Computed values

According to r2SCAN, NbCu3 (space group I4/mmm) has a density of states within about 0.2 eV of the Fermi energy of 0.365 states/eV per atom, an avg. Fermi velocity vF of 4.173 10⁵ m/s, an intraband plasma frequency ωp (isotropic average) of 3.662 eV, an in-plane Drude plasma frequency of 3.674 eV, a ħω_p,c of 3.638 eV and a product of resistivity and electron mean free path, averaged over directions of 17.13 10⁻¹⁶ Ω m².

According to BEEF-vdW, TaNbMo2 (space group C2/m) has a density of states within about 0.2 eV of the Fermi energy of 0.736 states/eV per atom and an avg. Fermi velocity vF of 6.219 10⁵ m/s.

According to HSE06, Rh3In (space group Pm-3m) has a density of states within about 0.2 eV of the Fermi energy of 0.634 states/eV per atom and an avg. Fermi velocity vF of 4.714 10⁵ m/s.

At the PBEsol level, AlIn3Te4 (space group Pm-3m) (remark: doubtful) shows a density of states within about 0.2 eV of the Fermi energy of 0.371 states/eV per atom.

At the HSE06 level, Ca2Mg3Pd2 (space group C2/m) shows a density of states within about 0.2 eV of the Fermi energy of 0.402 states/eV per atom, a polycrystalline shear modulus in the Voigt-Reuss-Hill approximation of 21.51 GPa, a VRH-averaged elastic modulus E of 55.90 GPa, a VRH Poisson's ratio of 0.299, an isotropic aggregate VP of 4.480 km s⁻¹ and a polycrystalline transverse sound velocity of 2.397 km s⁻¹.

According to HSE06, Ca2IrGaN (space group P4/mmm) has a density of states within about 0.2 eV of the Fermi energy of 0.416 states/eV per atom, a polycrystalline shear modulus in the Voigt-Reuss-Hill approximation of 44.80 GPa, a VRH-averaged elastic modulus E of 114.5 GPa, a C11 of 132.2 GPa, a C12 of 12.75 GPa and a C13 of 51.63 GPa.

According to HSE06, TiTaAlC (space group P-6m2) has a density of states within about 0.2 eV of the Fermi energy of 0.258 states/eV per atom.

According to WC, ScNi4Cd (space group F-43m) (on the lattice of ScNi4Zn) has a density of states within about 0.2 eV of the Fermi energy of 0.657 states/eV per atom.